Calculated properties

At the r²SCAN+D3(BJ) level, C-site Si in Ta2CSeTe in #156 (1 of 7 replaced) shows a density of states N(E) averaged over approximately EF ± 0.4 eV of 0.243 states/eV per atom.

At the BLYP level, O-site Se in SrBi2O6 in #162 (1 of 18 replaced) shows a calculated maximum bandgap in the neighbourhood of the Fermi energy of 0.469 eV and a calculated ε(lowest unoccupied) − ε(highest occupied) of 0.469 eV. Experimentally, undoped SrBi2O6 (P-31m) has an optical gap of 1.93 eV (diffuse reflectance).

According to HSE, ZrGa2Al in #119 has a calculated VBM–CBM gap of 0.00 eV.

According to r²SCAN, a NbMo2(001) slab in #139 (thickness t = 19.1 Å) has a mean nearest-neighbor separation of 2.713 Å, a z_max − z_min of the slab's atomic positions of 17.30 Å and a minimum nearest-neighbour distance of 2.661 Å.

According to GGA-PBEsol, a Mg4AgIn5(110) slab in #123 (thickness t = 6.8 Å) has a workfunction of 3.98 eV.

According to GGA-PBEsol, a neutral Si antisite on the Mn site in LaMn2BSi2 in #123 (pure-element reservoirs, 24-atom supercell) has a formation energy E_f of 2.03 eV.

At the PET-OMAD-S (machine-learned potential) level, SrPdSn in #189 shows a polycrystalline shear modulus in the Voigt-Reuss-Hill approximation of 28.93 GPa, a Hill Young's modulus EH of 75.48 GPa, a single-crystal elastic constant C11 of 99.60 GPa, a single-crystal elastic constant C12 of 42.29 GPa, a single-crystal elastic constant C13 of 52.51 GPa and a single-crystal elastic constant C33 of 85.32 GPa.

At the r²SCAN+SOC level, a ZrTi5C6(010) slab in #12 (thickness t = 4.6 Å) shows a calculated VBM–CBM gap of 0.00 eV.

At the GGA-PBEsol level, a Co3Si(001) slab in #63 (thickness t = 10.9 Å) shows a workfunction of 4.97 eV.

At the r²SCAN level, Na-site Ca in NaAg3HfS4 in #215 (1 of 4 replaced) shows a unit cell dimension a of 6.117 Å, a mean dopant-site bond length (CN = 4) of 2.799 Å and a relative change in volume per atom of 0.482 %.

At the LDA level, the (10-10) surface of MgCN2 in R-3m (5.6 Å film) (remark: doubtful: the cells may differ in a second way, such as a distortion that only some of them made, so their differences needn't come from the stated change) shows a calculated VBM–CBM gap of 1.01 eV.

At the r²SCAN level, a MgInBr3(010) slab in #62 (thickness t = 3.9 Å) shows a specific surface energy of 0.11 J m-2.